Computed values

GGA-PBEsol run on orthorhombic neodymium aluminum oxide (Nd₂AlO₃) (space group Immm) (remark: 4f moments left out) finished: magnetic moment = 0.00 μB/atom
r²SCAN+rVV10 run on MgCd3Sb8 (space group C222) finished: magnetic moment = 0.00 μB/atom
r²SCAN run on Hg3Zn4Se7 (space group P63) finished: magnetic moment = 0.00 μB/atom
r²SCAN run on tetragonal Fe-Co-Rh compound Fe₂CoRh (space group P4/mmm) finished: magnetic moment = 2.30 μB/atom
r²SCAN run on tetragonal sodium manganese germanide (NaMn₂Ge₂) (space group I4/mmm) finished: magnetic moment = 0.00 μB/atom
r²SCAN run on rhombohedral Na-Zn-Al compound Na₂Zn₉Al₈ (space group R3̄m) finished: magnetic moment = 0.00 μB/atom
r²SCAN+rVV10 run on cubic PtSeS (space group F4̄3m) finished: magnetic moment = 0.00 μB/atom
r²SCAN run on monoclinic radium scandium oxide (RaSc₂O₄) (space group C2/c) finished: magnetic moment = 0.00 μB/atom
r²SCAN run on Hf2CoRhSb2 (space group I-42d) finished: magnetic moment = 0.00 μB/atom
HSE run on delafossite CuGaO2 (space group R-3m) finished: magnetic moment = 0.00 μB/atom
r²SCAN run on triclinic sodium tungsten oxide (Na₄WO₅) (space group P1̄) finished: magnetic moment = 0.00 μB/atom
r²SCAN+U run on orthorhombic FeSb(P₂O₇)₂ (space group Pna2₁) finished: magnetic moment = 0.00 μB/atom
r²SCAN run on tetragonal Nb-Cu compound Nb₃Cu (space group P4/nmm) finished: magnetic moment = 0.00 μB/atom
r²SCAN run on Zn2SiO4 (space group I-42d) finished: magnetic moment = 0.00 μB/atom
r²SCAN run on hexagonal barium technetium nitride (BaTc₃N₆) (space group P6̄2m) finished: magnetic moment = 0.00 μB/atom
r²SCAN+rVV10 run on NaLi2Bi (space group Fm-3m) finished: magnetic moment = 0.00 μB/atom